Computed values

compound; space group; system; method; remark; substitutional energy [eV]
Sr3BeN2O; P4/mmm; Li incorporated on the Be sublattice (Li_Be), 1 in every 4 substituted; PBEsol; -; 2.6
PbSnSSe; P2_1/m; Te incorporated on the Se sublattice (Te_Se), 1 in every 8 substituted; AM05; -; 0.5
strontium lanthanum copper antimonide (SrLaCu2Sb2); P-3m1; K incorporated on the La sublattice (K_La), 1 in every 4 substituted; HSE06; -; 2.0
SnB2O3F2; P31m; Li substituting for Sn, 1 in 8; vdW-DF; doubtful: it includes the strain energy of another functional's geometry; 0.4
C15 NbCo2; -; Sn incorporated on the Co sublattice (Sn_Co), 1 in every 16 substituted; r2SCAN; -; 0.4
alpha-NbPd3; -; Y incorporated on the Nb sublattice (Y_Nb), 1 in every 9 substituted; r2SCAN+rVV10; -; -1.4
calcium fluoride (CaF2); Pnma; Ba incorporated on the Ca sublattice (Ba_Ca), 1 in every 8 substituted; PBEsol; -; 0.6
La2AuCu4Sn3; C222; Li substituting for Cu (site 1 of 3), 1 in 12; r2SCAN; -; -0.4
Mg2ZrFeRh4; P4/mmm; Li substituting for Mg (site 1 of 2), 1 in 8; PBEsol; -; 0.7
HgZn2S2Se; P3m1; Ag substituting for Hg, 1 in 4; PET-OMat-S (machine-learned potential); -; 0.4
Ga3N2As; P6_3mc; Mg incorporated on the Ga sublattice (Mg_Ga) (next to 4 N), 1 in every 24 substituted; N12; doubtful: it includes the strain energy of another functional's geometry; -1.6
In4NAs3; P-4m2; P incorporated on the N sublattice (P_N), 1 in every 4 substituted; r2SCAN; -; -1.7
gold copper gallium oxide (AuCuGa2O4); P-6m2; Ni incorporated on the Cu sublattice (Ni_Cu), 1 in every 4 substituted; HSE06; -; 0.0
ScHf2Pt2; P4/mbm; Mg substituting for Sc, 1 in 6; optB88-vdW; doubtful: it includes the strain energy of another functional's geometry; 0.2
EuZn11 intermetallic; I4_1/amd; Ni incorporated on the Zn sublattice (Ni_Zn) (site 1 of 3), 1 in every 22 substituted; PBEsol; -; 0.0
α-SnO; -; Co incorporated on the Sn sublattice (Co_Sn), 1 in every 16 substituted; LDA; doubtful: it includes the strain energy of another functional's geometry; 2.5
scheelite-type SrMoO4; I41/a; Ga substituting for Mo, 1 in 4; PBEsol; -; 8.5
ordered SrSi0.25Ge0.75; Pmm2; Ga incorporated on the Ge sublattice (Ga_Ge) (site 1 of 3), 1 in every 12 substituted; r2SCAN+rVV10; -; 0.2
L12-ordered CoPt3; -; Rh incorporated on the Co sublattice (Rh_Co), 1 in every 8 substituted; HSE06; doubtful: it includes the strain energy of another functional's geometry; 1.2
Ti6PdAu intermetallic; Pm-3; Cu incorporated on the Pd sublattice (Cu_Pd), 1 in every 4 substituted; r2SCAN+SOC; -; 1.2
MgZrRh; P4/nmm; Pb substituting for Mg, 1 in 18; r2SCAN+SOC; doubtful: it includes the strain energy of another functional's geometry; 0.4
Ca2Pt3Sn intermetallic; R-3m; Pd incorporated on the Pt sublattice (Pd_Pt), 1 in every 12 substituted; PBEsol; -; 0.2
beryllium zinc telluride (BeZn7Te8); Amm2; Cd incorporated on the Zn sublattice (Cd_Zn) (site 2 of 4), 1 in every 14 substituted; AM05; doubtful: it includes the strain energy of another functional's geometry; 0.0
M'-YTaO4; P2/c; Ag substituting for Ta, 1 in 4; r2SCAN; -; 13.7
corundum-type In2O3; R-3c; Lu substituting for In, 1 in 12; r2SCAN; -; -4.9
scandium indium oxide (Sc9In3O2); P-3m1; Br incorporated on the O sublattice (Br_O), 1 in every 4 substituted; r2SCAN; -; 6.0
ScIrAu2 intermetallic; P4/mmm; Hf incorporated on the Sc sublattice (Hf_Sc), 1 in every 8 substituted; PET-OMat-S (machine-learned potential); -; 0.3
benitoite-type BaSi4O9; -; Bi incorporated on the Si sublattice (Bi_Si) (6-fold site), 1 in every 8 substituted; MACE-MPA-0+D3(BJ) (machine-learned potential); -; 5.8
Hf4ZrS10; P-3m1; In substituting for Hf (site 2 of 2), 1 in 12; PET-OMat-S+D3(BJ) (machine-learned potential); -; 4.5
TaRuP; Pnma; Ir substituting for Ru, 1 in 8; r2SCAN; -; 0.2
sodalite-type Ca4Al6O13; -; Y incorporated on the Ca sublattice (Y_Ca), 1 in every 8 substituted; PBEsol; -; 0.7
Ba3Cu4P4; P-3m1; B substituting for P (3-fold site), 1 in 12; PBEsol; -; 3.8